Task: estimate the r2SCAN+D3(BJ) result for WMoZr2Se8 (space group Pm) (2 + 2 superlattice).
Answer: density of states N(E) averaged over approximately EF ± 0.4 eV 0.498 states/eV per atom